Computed values

ilmenite-type MnGeO3 [R-3] (-1.5% equibiaxial strain in (0001)) was studied in GGA-PBEsol, where its net magnetization equals 0.00 Bohr magnetons per atom. PuCoC2 [Amm2] (+0.75% biaxial strain in the (001) plane) was studied in vdW-DF2, where its net magnetization equals 1.24 Bohr magnetons per atom. Within MN12-SX, TaPtCoZn [F-43m] (remark: not the ground state) is found to have a net magnetization of 0.50 Bohr magnetons per atom. FePt4Zn [P4/mmm] (-3% equibiaxial strain in (001)) was studied in r2SCAN meta-GGA, where its net magnetization equals 0.63 Bohr magnetons per atom. Within N12, half-Heusler ErNiSb [F-43m] is found to have a net magnetization of 0.91 Bohr magnetons per atom. ZnCuMo2O8 [P-1] was studied in MGGAC, where its net magnetization equals 0.08 Bohr magnetons per atom. Within r2SCAN+SOC, Cs2RbCoO6 [Fm-3m] is found to have a net magnetization of 0.60 Bohr magnetons per atom. Gd3O [P6322] was studied in r2SCAN+SOC, where its net magnetization equals 5.96 Bohr magnetons per atom. Within GGA-PBEsol, NpGa3 [P4/mmm] (+1.5% uniaxial deformation along [110]) (remark: not the ground state) is found to have a net magnetization of 0.00 Bohr magnetons per atom. Within r2SCAN meta-GGA, Ni6PdCo [P4/mmm] is found to have a net magnetization of 0.82 Bohr magnetons per atom. Within HSE06 hybrid DFT, Pd2Co3Pt2Ni [I-4m2] (+0.75% equibiaxial strain in (100)) is found to have a net magnetization of 1.15 Bohr magnetons per atom. CaCuFeP2 [I-4m2] was studied in r2SCAN+SOC (remark: not the ground state), where its net magnetization equals 0.43 Bohr magnetons per atom. Within GGA-PBEsol, Tl4RuO4 [C2/m] is found to have a net magnetization of 0.22 Bohr magnetons per atom. FePd2Ni [P2/m] (under 12 GPa pressure) was studied in vdW-DF-C09, where its net magnetization equals 1.07 Bohr magnetons per atom. MgLa2CrO6 [R-3] was studied in AM05, where its net magnetization equals 0.20 Bohr magnetons per atom. RbCrI3 [C2/m] (alternating spin-up and spin-down (001) planes) was studied in GGA-PBEsol, where its net magnetization equals 0.00 Bohr magnetons per atom.